Simulation summary

rhombohedral CoTaSi (space group R-3m) by r²SCAN → second-order elastic constant C33 343.3 GPa, second-order elastic constant C44 103.4 GPa, VRH Poisson's ratio 0.282, longitudinal sound velocity v_l (polycrystalline) 5.786 km/s, transverse sound velocity v_t of the polycrystalline aggregate 3.190 km/s, elastic-constant Debye temperature T_D 428.5 K
tetragonal Ni2RuAlC (space group P4/mmm) by GGA-PBEsol → second-order elastic constant C33 540.5 GPa, second-order elastic constant C44 85.47 GPa, VRH Poisson's ratio 0.313, longitudinal sound velocity v_l (polycrystalline) 7.022 km/s, transverse sound velocity v_t of the polycrystalline aggregate 3.661 km/s, elastic-constant Debye temperature T_D 546.7 K